monoclinic RhTe2 (C2/m, #12) was studied in r2SCAN+rVV10, where its density of states within about 0.4 eV of the Fermi level equals 0.481 states/eV per atom.
Within LDA, N at the O position (NO) in tetragonal CuO (P42/mmc, #131) (1 out of 16) is found to have a lattice constant a of 2.856 Å, a lattice constant c of 5.050 Å, a mean distance from the doped site to its 4 nearest neighbours of 1.871 Å and a change in volume per atom of -0.303 %.
Within AM05, hexagonal Mo2N (P63/mmc, #194) is found to have a density of states within about 0.4 eV of the Fermi level of 0.713 states/eV per atom.
Within SevenNet-l3i5+D3(BJ) (machine-learned potential), rhombohedral HfSSe (R3m, #160) is found to have a formation energy of -1.39 eV/atom.
Within GGA-PBE, hexagonal N6Nb4TaV (P-62m, #189) (remark: doubtful: it includes the strain energy of another functional's geometry) is found to have an energy of mixing from TaNb2N3 and VNb2N3 in the P-62m structure of -2.885 meV/atom.
the orthorhombic Si6Ta2Ti (001) surface (C222, #21) (d_slab = 6.6 Å) was studied in vdW-DF2, where its density of states within about 0.2 eV of the Fermi level equals 0.963 states/eV per atom.
Within GGA-PBEsol, a sheet of In2TeS is found to have an electron affinity of 3.80 eV.
Within PBE+D3(BJ), P at the Se position (PSe) in trigonal Pt2S4Se2Ta (P-3m1, #164) (1 out of 8) is found to have a substitution energy of 0.50 eV.